Simulation summary

Task: estimate the DFT-r2SCAN result for a self-trapped hole in tetragonal ordered Sn0.5Ge0.5O2 in I4_1md, No. 109.
Answer: energy gain of the trapped state over the delocalized state 0.13 eV, height of the level above the top of the valence band 1.04 eV, strain energy of the distorted lattice 0.91 eV and hopping barrier 0.11 eV

Task: estimate the DFT-r2SCAN result for a self-trapped hole in cubic IrSbTe in P2_13, No. 198 (remark: no self-trapped carrier was found).
Answer: energy gain of the trapped state over the delocalized state 0.00 eV

Q: What does DFT-r2SCAN give for a self-trapped hole in orthorhombic CaO5Se2 in Pbca, No. 61?
A: The energy gain of the trapped state over the delocalized state is 0.55 eV, the height of the level above the top of the valence band is 1.63 eV, the strain energy of the distorted lattice is 1.08 eV and the hopping barrier is 0.17 eV.

Q: What does DFT-r2SCAN give for a self-trapped electron in ferroelectric LiNbO3 in R3c?
A: The energy gain of the trapped state over the delocalized state is 0.37 eV, the Ec − Et is 0.99 eV and the strain energy of the distorted lattice is 0.62 eV.